Simulation summary

crystal  symmetry  case  method  remark  result
hexagonal Ga4SbP3  P63mc  -  r2SCAN  -  volume 22 Å³/atom
ZrBrCl  -  neutral Zr vacancy in a sheet, 36-atom cell  HISS  doubtful: a hybrid seldom loses a moment, so this one has probably kept a false state from its start  calculated largest eigenvalue gap in the neighborhood of the Fermi level 1.247 eV; calculated occupied-unoccupied gap 1.247 eV; total magnetization of the cell 0.000 Bohr magnetons; maximum spin magnetic moment on a single atom 0.385 Bohr magnetons
CaWO4  C2/c  Co substituting for W, 1 in 4  r2SCAN  -  ΔE_sub 9.0 eV
triclinic SbBrCl3  P1  Cl_Br^{×} (site 1 of 2), 30-atom cell, μi = μi(pure element)  rev-vdW-DF2  doubtful: it includes the strain energy of another functional's geometry  defect formation enthalpy ΔHf -0.2 eV
orthorhombic La2NiZn3  Pmm2  Ga_Zn (next to 1 Ni and 2 Zn), on 1 of 12 sublattice sites  HSEsol  -  density of states N(E) averaged over approximately EF ± 0.4 eV 0.609 states/eV per atom
monoclinic W3Mo2S7Se3  Cm  two-dimensional crystal, 1L  optB88-vdW  -  electron band mass 0.46 m_0
cubic Yb2RuH6  Fm-3m  Va_Yb^{×}, calculated in a cell of 36 atoms  r2SCAN  4f levels left out; 4f moments left out  total magnetization of the cell 2 Bohr magnetons; maximum spin magnetic moment on a single atom 0.438 Bohr magnetons
L12 Ni3Sn  -  -  BLYP  -  density of states N(E) averaged over approximately EF ± 0.4 eV 0.833 states/eV per atom
Zn3Al2Te6  R3  -  PBEsol  -  electron band mass 0.17 m_0
orthorhombic MgCdZn2O4  Pmm2  Va_O^{×} (next to 2 Mg and 2 Zn), 32-atom cell, μi = μi(pure element)  vdW-DF-cx  doubtful: it includes the strain energy of another functional's geometry  defect formation enthalpy ΔHf 5.0 eV
orthorhombic Zr3Ga5  Cmcm  Na_Zr (9-fold site), on 1 of 12 sublattice sites  PET-MAD-S 1.6 (machine-learned potential)  -  ΔE_sub 2.0 eV
tetragonal BaCa2Au2  I4/mmm  -  SevenNet-0 (machine-learned potential)  -  K0 30 GPa
D88 Zr5Si3  -  Fe_Zr (8-fold site), on 1 of 20 sublattice sites  HSE06  -  density of states N(E) averaged over approximately EF ± 0.4 eV 0.363 states/eV per atom; spin polarization ratio near the Fermi energy -2.55 %; total magnetization of the cell 4.129 Bohr magnetons; maximum spin magnetic moment on a single atom 3.269 Bohr magnetons
tetragonal SrTiO3  I4/mcm  Sc substituting for Ti, 1 in 8  PBEsol  -  ΔE_sub 1.8 eV
ScPd5Ag2  -  slab model of the (100) surface, t_film ≈ 8 Å, surface ∥ parent {110}_tet  HSE06  -  calculated energy band gap 0.0 eV
HgZn2S3  Imm2  (100) surface, 3.9 Å film  HSE06  -  E_vac − E_CBM 3.4 eV
tetradymite-type Sb2SeTe2  -  P_Sb, on 1 of 14 sublattice sites  rVV10  -  calculated occupied-unoccupied gap 0.171 eV
Pd3Cu3Au2  Cmmm  -  EAM (force field)  doubtful: the cell and its end members may not have kept one structure  mixing energy relative to Pd3Cu5 and Pd3Au5 in the Cmmm structure -56.51 meV/atom
trigonal InSnSb  P3m1  -  r2SCAN  -  density of states N(E) averaged over approximately EF ± 0.2 eV 0.369 states/eV per atom; average band velocity magnitude at EF 8.775 10⁵ m/s
ZrNbCN  P3m1  -  r²SCAN+rVV10  -  density of states N(E) averaged over approximately EF ± 0.4 eV 0.260 states/eV per atom
Hf2Ge  I4/mcm  (101) surface, 10.2 Å film  HSE06  doubtful: it includes the strain energy of another functional's geometry  γ_surf 2.2 J/m²
tetragonal Cu4Ge  P4/nbm  -  PBEsol  -  formation energy per atom 0.1 eV per atom
tetragonal BeZnGe2As4  I-42m  Te_As, on 1 of 16 sublattice sites  PBEsol  -  calculated occupied-unoccupied gap 0.000 eV
HfCuSiAs  P4/nmm  (100) surface, 5.4 Å film  PBEsol  -  γ_surf 2.0 J/m²
orthorhombic MoRh2  Cmcm  Va_Rh^{×} (next to 4 Mo and 8 Rh), Rh-rich limit, 36-atom supercell  HSE06  doubtful: it includes the strain energy of another functional's geometry  defect formation enthalpy ΔHf 2.8 eV
rhombohedral Sc4Au3In  R-3m  -  PET-MAD-S 1.6 (machine-learned potential)  -  lowest optical-branch frequency at the BZ center (negative for an imaginary mode) 26.61 cm-1
monoclinic GaAl2PSb2(010) surface  Cm  thickness t = 10.5 Å  HSE06  -  mean NN distance 2.452 Å; slab thickness between the outermost nuclei 9.053 Å; minimum atomic pair distance r_min 2.316 Å
NbAu2Ag  -  slab model of the (110) surface, approximately 8 Å thick  WC  -  density of states N(E) averaged over approximately EF ± 0.2 eV 0.848 states/eV per atom
LaFeIn5  P4/mmm  neutral La interstitial, 28-atom cell  PBEsol+DMFT  not the ground state  maximum PM-phase persistent d-shell moment 1.276 Bohr magnetons; maximum equal-time d-shell moment 2.106 Bohr magnetons
hexagonal YPtNi(10-10) surface  P-62m  thickness t = 11.7 Å  r²SCAN+rVV10  -  density of states N(E) averaged over approximately EF ± 0.2 eV 0.662 states/eV per atom
orthorhombic Pd4Cd2Ag3  Immm  -  PBEsol  -  volume 16 Å³/atom
tetragonal BaSr3S4(110) surface  P4/mmm  thickness t = 9.1 Å  PBEsol+D3(BJ)  -  E_vac − E_CBM 1.7 eV